DFT results

Crystal & Space group & Case & Method & Remark & Formation energy [eV/atom] & measured \\
\hline
BaPbTi2O6 & P4/mmm & - & SCAN & doubtful: it includes the strain energy of another functional's geometry & -3.0 & - \\
half-Heusler FeVSb & - & - & r2SCAN & - & -0.1 & - \\
NbV₂TiO₈ & Pm, #6 & - & LDA & doubtful: it includes the strain energy of another functional's geometry & -2.9 & - \\
ordered Bi₂Se₀.₇₅S₀.₂₅ & P3m1, #156 & - & rVV10 & - & -0.2 & - \\
InGaS3 & R3c & - & PBE & - & -0.5 & - \\
Sc3AlN4 & R-3m & - & PBE & doubtful: it includes the strain energy of another functional's geometry & -1.9 & - \\
ordered W₀.₅Mo₀.₅PI & P6̄m2, #187 & - & PBE+D3(BJ) & - & 0.1 & - \\
ordered Sn₀.₂₅Ge₀.₃₇₅Si₀.₃₇₅ & Cm, #8 & - & MACE-MPA-0 (machine-learned potential) & - & 0.1 & - \\
InScO3 & R-3c & - & MACE-MPA-0 (machine-learned potential) & - & -2.6 & - \\
Al₃P₂Sb & P3m1, #156 & - & LDA+SOC & doubtful: it includes the strain energy of another functional's geometry & -0.4 & - \\
AlSc2Ga3N6 & P3m1 & - & PET-MAD-S 1.6 (machine-learned potential) & - & -1.1 & - \\
tin(IV) nitride & P31c, #159 & - & PET-MAD-S 1.6+D3(BJ) (machine-learned potential) & - & 0.2 & - \\
FeCa₂I₆ & Fm3̄m, #225 & - & SevenNet-l3i5 (machine-learned potential) & - & -0.8 & - \\
Sr2FeO3F & P4/nmm & spins ferromagnetic & WC & doubtful: it includes the strain energy of another functional's geometry & -2.6 & - \\
ScIn3C3 & P63/mmc & - & PET-OMat-S (machine-learned potential) & - & 0.5 & - \\
SnCuO₂ & P4mm, #99 & - & rVV10 & - & -1.0 & - \\
Ti₂PbGeO₆ & P4mm, #99 & - & r2SCAN & - & -2.5 & - \\
Zn₂Cd₃MgO₆ & Cm, #8 & - & PBE+D3(BJ) & doubtful: it includes the strain energy of another functional's geometry & -1.4 & - \\
Ca4SnAs & I4mm & - & WC & doubtful: it includes the strain energy of another functional's geometry & -0.7 & - \\
Ta3NbS4Se4 & P3m1 & - & SevenNet-0 (machine-learned potential) & doubtful: it includes the strain energy of another functional's geometry & -0.9 & - \\
Sc3AlO6 & R3 & - & optB86b-vdW & doubtful: it includes the strain energy of another functional's geometry & -3.6 & - \\
ordered GaSbSe₁.₅Te₁.₅ & C2/m, #12 & - & LDA & - & -0.2 & - \\
B1 zinc(II) oxide & - & - & LDA & doubtful: it includes the strain energy of another functional's geometry & -1.6 & ZnO (P63mc): formation enthalpy -350.46 kJ/mol (single crystal, 298.15 K, calorimetry) \\
Ga2BN2Sb & P3m1 & - & LDA & - & -0.2 & - \\
ordered Ge₁.₅Si₁.₅N₄ & R3̄m, #166 & - & PBE & - & -0.5 & - \\
Pb2MgS3 & P-3m1 & - & PET-MAD-S 1.6 (machine-learned potential) & - & -1.0 & - \\
Cu2Al2HfSnO8 & Imm2 & - & PBEsol & - & -2.1 & - \\
FeMoPSb & P3m1 & - & MACE-MPA-0 (machine-learned potential) & - & -0.2 & - \\
CuPbOF & P4/nmm, #129 & - & PBE & - & -1.0 & - \\
Ni₂Ba₂OS₂F₂ & I4/mmm, #139 & - & RPBE & doubtful: it includes the strain energy of another functional's geometry & -2.0 & - \\
InBNSb & P3m1 & - & revTPSS & doubtful: it includes the strain energy of another functional's geometry & 0.2 & - \\
SnBeAs₂ & R3m, #160 & - & PET-MAD-S 1.6 (machine-learned potential) & - & -0.2 & - \\